crystal & case & method & remark & N 1s ΔBE due to the defect (initial state, single atom, r = 3.1 Å from the defect centre) [eV] & O 1s ΔBE due to the defect (initial state, single atom, r = 3.1 Å from the defect centre) [eV] \\
\hline
monoclinic HfO$_{2}$(010) sandwiched between TiN(001) electrodes with an excess of 3.7 O atoms/nm² & O on N's site (in the electrode's outer plane; nearest its centre are O at 0.0 Å, Ti at 2.1 Å and Ti at 2.2 Å) in a stack & PBEsol on r²SCAN geometries & atoms' shifts narrowly missed their lab check; one small model of the interface & 0.02 & 0.07 \\